Simulation summary

A Ga atom (bonded to 4 O; 2.46 Å from the defect) at an O vacancy holding two H (charge +2; as one H on metal and a hydroxyl; the missing O was bonded to 2 In, 1 Ga and 1 Zn; nearest metals Ga at 1.9 Å, Zn at 2.1 Å, In at 2.3 Å, In at 2.5 Å and Zn at 3.3 Å) in amorphous InGaZnO4 (cooled at 3 K/ps) was studied in DFT-r2SCAN (remark: not checked against measurements; a learned potential made the glass; without the cell's charged background, about 0.2 eV higher per unit of positive charge; with the core hole its sign may differ), where its Ga 1s binding energy shift without final-state effects, relative to the Ga average in the defect-free film equals 0.34 eV and its Ga 1s binding energy shift without final-state effects, relative to the same atom in the absence of the defect equals 0.34 eV.